First-principles data

r²SCAN gives YbRh2SiP (I4mm) a bulk resistivity times mean free path along the axis where the product is largest of 17.7 ×10⁻¹⁶ Ω m².

r²SCAN gives Ga5Ru6Sc (Immm, no. 71) a bulk resistivity times mean free path along the axis where the product is largest of 13.8 ×10⁻¹⁶ Ω m² and a spin polarization of the current of -3 %.

r²SCAN gives Zr2Fe2Zn (Immm) a bulk resistivity times mean free path along the axis where the product is largest of 21.6 ×10⁻¹⁶ Ω m².

r²SCAN gives Mo2NbTi8 (C2/m, no. 12) a bulk resistivity times mean free path along the axis where the product is largest of 18.2 ×10⁻¹⁶ Ω m².

r²SCAN gives RuCo3Sc2 (P6_3/mmc, no. 194) a bulk resistivity times mean free path along the axis where the product is largest of 16.0 ×10⁻¹⁶ Ω m² and a spin polarization of the current of 4 %.

r²SCAN gives ordered Sr0.5Ca0.5Ni2Ge (P-6m2, no. 187) a bulk resistivity times mean free path along the axis where the product is largest of 75.4 ×10⁻¹⁶ Ω m².

r²SCAN gives CuLa2Ge2 (C2/m, no. 12) a bulk resistivity times mean free path along the axis where the product is largest of 126 ×10⁻¹⁶ Ω m².

r²SCAN predicts that Ag5Zn4Ga (P4/mmm) has a bulk resistivity times mean free path along the axis where the product is largest of 11.8 ×10⁻¹⁶ Ω m².

r²SCAN gives GaAu2Ca2 (Immm, no. 71) a bulk resistivity times mean free path along the axis where the product is largest of 27.2 ×10⁻¹⁶ Ω m².

r²SCAN gives Al4CuPd2Y (R-3m, no. 166) a bulk resistivity times mean free path along the axis where the product is largest of 28.5 ×10⁻¹⁶ Ω m².

r²SCAN gives ZrSc2N3 (Immm, no. 71) a bulk resistivity times mean free path along the axis where the product is largest of 15.4 ×10⁻¹⁶ Ω m².

r²SCAN predicts that Ni4Fe5 (I4/mmm, no. 139) has a bulk resistivity times mean free path along the axis where the product is largest of 11.2 ×10⁻¹⁶ Ω m² and a spin polarization of the current of 83 %.

r²SCAN gives La4IrGa3 (Pmm2) a bulk resistivity times mean free path along the axis where the product is largest of 34.8 ×10⁻¹⁶ Ω m².

r²SCAN predicts that Al2ZnMgBa (Imm2, no. 44) has a bulk resistivity times mean free path along the axis where the product is largest of 18.7 ×10⁻¹⁶ Ω m².

r²SCAN gives AlPd6W (P4/mmm, no. 123) a bulk resistivity times mean free path along the axis where the product is largest of 32.6 ×10⁻¹⁶ Ω m² and a spin polarization of the current of 26 %.

r²SCAN gives Mn3Ni4Al (I4/mmm) a bulk resistivity times mean free path along the axis where the product is largest of 13.1 ×10⁻¹⁶ Ω m² and a spin polarization of the current of 68 %.

r²SCAN predicts that Nb5Ag (Cmmm) has a bulk resistivity times mean free path along the axis where the product is largest of 10.7 ×10⁻¹⁶ Ω m².

r²SCAN predicts that Ni2Sn3 (P63/mmc) has a bulk resistivity times mean free path along the axis where the product is largest of 23.6 ×10⁻¹⁶ Ω m².

r²SCAN predicts that Mo2FeNi6 (C2/m) has a bulk resistivity times mean free path along the axis where the product is largest of 21.7 ×10⁻¹⁶ Ω m².

r²SCAN predicts that Sc4AlSnN (Cmcm) has a bulk resistivity times mean free path along the axis where the product is largest of 279 ×10⁻¹⁶ Ω m².

r²SCAN predicts that MoRhPt4 (C2/m) has a bulk resistivity times mean free path along the axis where the product is largest of 9.41 ×10⁻¹⁶ Ω m².

r²SCAN gives PuIr2Si2 (P4/nmm) a bulk resistivity times mean free path along the axis where the product is largest of 36.7 ×10⁻¹⁶ Ω m².

r²SCAN predicts that HfZrCSb (P-6m2) has a bulk resistivity times mean free path along the axis where the product is largest of 25.5 ×10⁻¹⁶ Ω m².

r²SCAN gives Ni3La (R-3m, no. 166) a bulk resistivity times mean free path along the axis where the product is largest of 27.0 ×10⁻¹⁶ Ω m² and a spin polarization of the current of 21 %.

r²SCAN predicts that VIrPd2 (Amm2) has a bulk resistivity times mean free path along the axis where the product is largest of 26.9 ×10⁻¹⁶ Ω m².

r²SCAN gives Pd5La (Cmmm, no. 65) a bulk resistivity times mean free path along the axis where the product is largest of 23.0 ×10⁻¹⁶ Ω m².

r²SCAN gives Ti2V4C3P3 (C2/c) a bulk resistivity times mean free path along the axis where the product is largest of 25.6 ×10⁻¹⁶ Ω m².

r²SCAN predicts that LaIr2Zn5 (Immm) has a bulk resistivity times mean free path along the axis where the product is largest of 24.2 ×10⁻¹⁶ Ω m².

r²SCAN gives Zr2ScAs3 (C2/m, no. 12) a bulk resistivity times mean free path along the axis where the product is largest of 39.6 ×10⁻¹⁶ Ω m².

r²SCAN+rVV10 predicts that Bi3Sn2In7 (P2/m, no. 10) has a bulk resistivity times mean free path along the axis where the product is largest of 16.3 ×10⁻¹⁶ Ω m².

r²SCAN predicts that Zn5Y2Ge (Cmcm, no. 63) has a bulk resistivity times mean free path along the axis where the product is largest of 57.3 ×10⁻¹⁶ Ω m².

r²SCAN gives InTaRu2 (P4/mmm, no. 123) a bulk resistivity times mean free path along the axis where the product is largest of 117 ×10⁻¹⁶ Ω m².